DFT results

InGaZnO4 (amorphous, quench rate = 270 K/ps), Zn atom (bonded to 4 O; 3.25 Å from the defect) at interstitial H (charge -1; as H on metal; nearest metals Zn at 1.6 Å, In at 1.9 Å, Zn at 2.9 Å, In at 3.1 Å and Ga at 3.2 Å) by LAK on r²SCAN geometries (remark: such values missed their lab check; a learned potential made the glass; usually not the lowest form at this charge) => C_Q (e²qQ/h) of ⁶⁷Zn 33.3 MHz
amorphous indium gallium zinc oxide with an atomic ratio of In:Ga:Zn = 1:3:2, Zn atom (bonded to 5 O at 2.02 to 2.37 Å), no defects, quench #5 by r²SCAN with semicore states (remark: such values missed their lab check; a learned potential made the glass) => C_Q (e²qQ/h) of ⁶⁷Zn 20.6 MHz